Calculated properties

Q: What does r²SCAN+rVV10 give for MoCl5 adsorbed on a full inhibitor layer of butanoic acid (bound by nPrCOOH → C4H7O2* + ½ H2; 5.6 per nm²), less one molecule per cell, on bare TiN(100) (1.78 nm² cell) (remark: it binds more strongly between the inhibitors; the adsorbed precursor is ionized, so this holds only at about one per cell)?
A: The shortest distance from the molecule's Cl to an inhibitor's H is 2.64 Å, the height of the precursor's Mo above the undisturbed layer's top heavy atom is 0.8 Å and the net Bader charge of the adsorbed molecule is -0.86 e.

Q: What does r²SCAN+rVV10 give for Si2Cl6 adsorbed on a full inhibitor layer of aniline (bound by aniline → C6H6N* + ½ H2; 5.4 per nm²), less one molecule per cell, on clean Cu(111) surface (1.48 nm² cell)?
A: The shortest distance from the molecule's Cl to an inhibitor's H is 2.97 Å, the height of the precursor's Si above the undisturbed layer's top heavy atom is 2.7 Å and the net Bader charge of the adsorbed molecule is -0.01 e.

Task: estimate the r²SCAN+rVV10 result for MoCl5 adsorbed on a full inhibitor layer of imidazole (bound by imidazole → C3H3N2* + ½ H2; 6.1 per nm²), less one molecule per cell, on clean W(110) surface (1.48 nm² cell) (remark: the adsorbed precursor is ionized, so this holds only at about one per cell; the inhibitors move aside, over an unknown barrier).
Answer: shortest distance from the molecule's Cl to an inhibitor's H 2.22 Å, height of the precursor's Mo above the undisturbed layer's top heavy atom 1.7 Å and net Bader charge of the adsorbed molecule -1.54 e

Task: estimate the r²SCAN+rVV10 result for MoCl5 adsorbed on a full inhibitor layer of (dimethylamino)trimethylsilane (bound by SiMe3(NMe2) + H* → SiC3H9* + C2H7N; 3.3 per nm²) on Si$_{0.5}$Ge$_{0.5}$(100) carrying OH on the Si and H on the Ge of each dimer, alternately on either side of the row (1.22 nm² cell) (remark: one random arrangement of the alloy).
Answer: shortest distance from the molecule's Cl to an inhibitor's H 2.69 Å and height of the precursor's Mo above the undisturbed layer's top heavy atom 2.8 Å

Task: estimate the r²SCAN+rVV10 result for HfCl4 adsorbed on a full inhibitor layer of aniline (bound by aniline + OH* → C6H6N* + H2O; 4.9 per nm²), less one molecule per cell, on (0001) facet of wurtzite-type ZnO bearing 5.6 bridging hydroxyl (OH) groups per square nanometer (1.44 nm² cell) (remark: the polar slab has an unscreened field).
Answer: shortest distance from the molecule's Cl to an inhibitor's H 2.86 Å, height of the precursor's Hf above the undisturbed layer's top heavy atom 1.3 Å and net Bader charge of the adsorbed molecule 0.00 e